Calculated properties

## Ag$_4$SrBa$_3$Se$_6$ (Cm)
HSE06 results
lowest zone-centre optic mode frequency (negative when imaginary): 36.84 1/cm

## Fe2Pt (Cmmm), on the lattice of Fe2Co
PBEsol+SOC results
net magnetization: 1.60 Bohr magnetons per atom

## Ag$_4$Au$_3$ (Immm), +3.6% uniaxial strain along [010], other dimensions held
PBEsol results
lowest zone-centre optic mode frequency (negative when imaginary): 30.66 1/cm

## Pb$_4$MgTe$_3$SSe (Cm)
r2SCAN results
harmonic average of the effective mass of holes over crystal directions: 0.194 m_0
highest Γ-point phonon frequency of the simulation cell: 191.1 1/cm
ΔE$_{mix}$ vs. C2/m MgPb$_4$S$_4$Se and C2/m MgPb$_4$Te$_4$Se: 21.38 meV/atom

## H$_3$SBr (R3m), -1.5% uniaxial strain along [1-100]
r2SCAN+D3(BJ) results
remark: doubtful: it relaxed to a cell whose proportions differ from the given one's by over 8%
strain-induced change in total energy: 0.252 meV/atom
σ$_{uniaxial}$ (tensile > 0): -0.353 GPa

## ordered TaGe$_{0.5}$Si$_{1.5}$ (Amm2)
PBEsol results
polycrystalline longitudinal sound velocity: 6.226 km/s
transverse acoustic velocity v$_T$ in polycrystalline form: 3.848 km/s
elastic Debye temperature θ$_D$: 515.0 K

## Ca2Pt3Au3Al4 (Cmmm)
r2SCAN results
average distance between Au and its 8 nearest neighbours: 2.707 Å

## Sc$_2$SiTe (R3m)
r2SCAN results
average volume per atom: 23.4 A^3/atom

## ordered In$_{0.8}$Al$_{0.2}$Sb (R3m)
r2SCAN results
E$_{form}$: -0.24 eV atom⁻¹

## BaCaZn (P4/nmm)
PET-OMAD-S (machine-learned potential) results
C$_{44}$: 11.03 GPa
ν$_H$: 0.227
polycrystalline longitudinal sound velocity: 2.960 km/s
transverse acoustic velocity v$_T$ in polycrystalline form: 1.759 km/s
elastic Debye temperature θ$_D$: 178.8 K

## Sc$_4$NS$_3$ (Cmmm), on the lattice of Sc4BS3
r2SCAN results
⟨d$_{NN}$⟩: 2.448 Å
mean bond length between the N site and its 6 nearest neighbours: 2.350 Å

## ZnMg$_2$C$_3$N$_6$ (C2/m)
PET-OMat-S (machine-learned potential) results
bulk elastic modulus: 93 GPa

## NbZnF$_6$ (P312)
PET-OMAD-S (machine-learned potential) results
remark: without LO-TO splitting
top zone-centre optical mode: 599 1/cm

## GaNi$_2$Pd (P4/mmm), +1.6% biaxial strain in the (110) plane, other dimensions held
HSE06 results
remark: doubtful: it relaxed to a cell whose proportions differ from the given one's by over 8%
near-Fermi-level density of states (DOS, window half-width ≈ 0.2 eV): 0.264 states/eV per atom
spin polarization P close to the Fermi level: 5.51 %
maximum site-projected spin moment: 0.814 Bohr magnetons
strain-induced change in total energy: 6.965 meV/atom
half-trace of the in-plane stress tensor (compression negative): 5.176 GPa

## AlGa$_2$As$_3$ (P3m1), +1.2% biaxial strain in the (0001) plane
HSE06 results
a: 4.057 Å
lattice parameter c: 19.70 Å
volumetric mass density: 4.627 g/cm³
⟨d$_{NN}$⟩: 2.474 Å
minimum first-shell coordination distance d$_{min}$ of Al: 2.474 Å
first-shell Al bond distance (max.): 2.474 Å

## CoAgS$_2$ (C2/m)
evGW@r2SCAN results
calculated E$_{gap}$: 1.36 eV

## Ni$_2$PdCo (R3m), +2.4% biaxial strain in the (0001) plane, other dimensions held
HSE06 results
near-Fermi-level density of states (DOS, window half-width ≈ 0.2 eV): 0.319 states/eV per atom
spin polarization P close to the Fermi level: -23.89 %
maximum site-projected spin moment: 2.248 Bohr magnetons
strain-induced change in total energy: 35.40 meV/atom
half-trace of the in-plane stress tensor (compression negative): 9.950 GPa

## SnCu$_2$Br$_6$ (R$\bar{3}$)
r2SCAN+D3(BJ) results
remark: doubtful
harmonic average of the effective mass of holes over crystal directions: 2.884 m_0

## CsKCd2OSe2 (Cm)
PBEsol results
average electronic part of the relative permittivity: 5.206
directionally averaged long-wavelength refractive index: 2.282

## Ru$_2$BaC$_2$ (I4/mmm)
PET-OMat-S (machine-learned potential) results
C$_{44}$: 15.65 GPa
ν$_H$: 0.313
polycrystalline longitudinal sound velocity: 4.826 km/s
transverse acoustic velocity v$_T$ in polycrystalline form: 2.516 km/s
elastic Debye temperature θ$_D$: 326.6 K

## PtNaPS$_4$ (I4/mcm), at 1.5 GPa
HSE06 results
calculated E$_{gap}$: 2.48 eV

## Bi$_2$Zn$_2$Ca (C2/m)
r2SCAN results
near-Fermi-level density of states (DOS, window half-width ≈ 0.4 eV): 0.062 states/eV per atom

## CuSbSiTe$_4$ (I$\bar{4}$)
PBEsol results
average volume per atom: 31.3 A^3/atom

## Mn$_2$BaSb$_2$ (I4/mmm), +3% uniaxial strain along [100], other dimensions held
PBEsol results
remark: not the ground state
⟨d$_{NN}$⟩: 2.848 Å
minimum first-shell coordination distance d$_{min}$ of Sb: 2.656 Å
first-shell Sb bond distance (max.): 2.670 Å